First-principles data

Q: What does PBEsol give for Pt2AgB [R3m]?
A: The DOS within ~0.2 eV of EF is 0.251 states/eV per atom, the average Fermi velocity is 6.951 10⁵ m/s, the C11 is 152.6 GPa, the C12 is 155.6 GPa, the C13 is 177.1 GPa and the C33 is 245.4 GPa.

Q: What does LDA give for La3YO [Pm-3m] (remark: doubtful)?
A: The DOS within ~0.2 eV of EF is 0.765 states/eV per atom.